Calculated properties

Calculations on a (100) film of HfTi2Al2 (about 7 Å thick (on the ordered crystal's own axes), with Mg for the outermost Al) with HSE06 yield a spin polarisation near the Fermi level of 8.41 % and a maximum spin magnetic moment on a single atom of 1.218 μ_B.

With PBEsol, we obtain for Sr substituting for Ba (6-fold site) in Ba3Cr2O8 (space group R-3m) (1 in 6) a spin polarisation near the Fermi level of 97.92 %, a net magnetic moment of the simulation cell (spin only) of 4 μ_B and a maximum spin magnetic moment on a single atom of 0.767 μ_B.

With r²SCAN, we obtain for a slab cut parallel to the (100) plane of CoIr₃ (roughly 8 Å in thickness, outermost Co sites occupied by Fe) (remark: doubtful) a spin polarisation near the Fermi level of -6.70 %.

Calculations on the (110) surface of MnNi2Zn (space group Fm-3m) (8.0 Å film) with HSE06 (remark: doubtful) yield a spin polarisation near the Fermi level of -8.98 %.

With r²SCAN, we obtain for a neutral Cu interstitial defect in GaTiF₆ (space group R-3) (32-atom supercell) a spin polarisation near the Fermi level of 99.35 %, a net magnetic moment of the simulation cell (spin only) of 3 μ_B and a maximum spin magnetic moment on a single atom of 0.745 μ_B.

With r²SCAN, we obtain for a neutral Hg-site vacancy in HgEu (space group Pm-3m) (32-atom supercell) a spin polarisation near the Fermi level of 70.89 %, a net magnetic moment of the simulation cell (spin only) of 115 μ_B and a maximum spin magnetic moment on a single atom of 6.978 μ_B.

With PBEsol, we obtain for Y on the Am site in AmSb (space group R-3m) (1 out of 14) a spin polarisation near the Fermi level of 6.72 %, a net magnetic moment of the simulation cell (spin only) of 6.309 μ_B and a maximum spin magnetic moment on a single atom of 6.217 μ_B.

With PBEsol, we obtain for the Ni₃CoFe₂ (100) surface (space group Cmmm) (6.9 Å thick film) (remark: doubtful) a spin polarisation near the Fermi level of -64.92 %.

Calculations on the Co₂N (100) surface (space group Pnnm) (4.2 Å thick film) with WC yield a spin polarisation near the Fermi level of -60.08 % and a maximum spin magnetic moment on a single atom of 0.554 μ_B.

Calculations on a slab cut parallel to the (100) plane of CuHfSc (roughly 8 Å in thickness, outermost Cu sites occupied by Au) with PBEsol yield a spin polarisation near the Fermi level of 0.44 %.

With r²SCAN, we obtain for Sb on the Mo site in MoSrF₆ (space group R-3) (1 out of 4) a spin polarisation near the Fermi level of 86.90 %, a net magnetic moment of the simulation cell (spin only) of 7 μ_B and a maximum spin magnetic moment on a single atom of 1.278 μ_B.

With r²SCAN, we obtain for Ir substituting for Rh (site 1 of 5) in Rh12CoNi3 (space group P4/mmm) (4.17% Ir) a spin polarisation near the Fermi level of -25.88 %, a net magnetic moment of the simulation cell (spin only) of 22.88 μ_B and a maximum spin magnetic moment on a single atom of 2.232 μ_B.